DFT results

r²SCAN predicts that AlPtSc in Pnma, #62 has a ρ(300 K) of 30.4 micro-ohm cm.